Computed values

1. TaMo5HTe6I2(10-12) slab (space group P31): DFT (r2SCAN) surface formation energy 0.33 J/m2
2. Zn27Se26 (space group F-43m), (331) surface: DFT (r2SCAN) surface formation energy 0.48 J/m2
3. ThScCu4 (space group F-43m): DFT (r2SCAN) total magnetic moment per atom 0.00 μB/atom
4. Ag7Au11In2 (space group R-3m): DFT (r2SCAN) K_0 125 GPa
5. In6Al6SbAs11 (space group P1): r²SCAN+rVV10 ΔH_f -0.46 eV atom⁻¹
6. Ag8Ir8O27 (space group Pm), v_{O}⁰ center, O-rich: DFT (r2SCAN) ΔE_f 0.58 eV
7. LiSr2CuAs2 (space group P-6m2): r²SCAN+rVV10 mass per unit volume 4.85 g cm⁻³, energy relative to the most stable decomposition products 16 meV per atom, energy of cohesion 3.69 eV atom⁻¹
8. TaIrAs (space group Pnma): DFT (r2SCAN) maximum local magnetic moment 0.22 μB, J_s 0.00 T, absolute value of the spin polarization at E_F 0.00 %, FM stabilisation energy against the most favourable competing order -4 meV per magnetic atom
9. LiCuZnSiS4 (space group Pc): DFT (r2SCAN) ΔH_f -0.92 eV atom⁻¹
10. Pt4Cu2ZnAl(112) slab (space group P4/mmm): DFT (r2SCAN) r²SCAN adsorption energy of H -0.70 eV, ΔE_ads(OH) at the r²SCAN level -0.48 eV, r²SCAN adsorption energy difference ΔE_H − ΔE_OH -0.23 eV
11. Ca2Mg2Zn4As2Te3Se2 (space group R3m): DD-RSH-CAM with spin-orbit coupling theoretical energy gap 1.59 eV
12. CdZnSeS (space group P2221): DFT (r2SCAN) mean atomic volume 23.9 A^3/atom